Computed values

rhombohedral Hf$_2$C (R$\bar{3}$m) / r2SCAN meta-GGA / mass per unit volume: 12.50 g/cm3 / formation energy with respect to competing phases: 38 meV/atom / cohesive energy E$_c$: 7.52 eV per atom / electronic DOS g(E$_F$): 0.65 per eV per atom